{"formula": "amorphous multicomponent oxide with In, Ga and Zn cations in a mole ratio of 10:1:1", "case": "In atom (bonded to 5 O; to 6 O without the defect; 2.83 Å from the defect) at an O vacancy holding one H (charge +1; as H on metal; the missing O was bonded to 3 In and 1 Ga; nearest metals Ga at 1.9 Å, In at 2.3 Å, In at 2.5 Å, In at 2.8 Å and In at 3.5 Å)", "xc": "HSE06 on r2SCAN geometries", "remark": "such values missed their lab check, which had only other elements; a learned potential made the glass", "quadrupole coupling C_Q of ¹¹⁵In [MHz]": 274}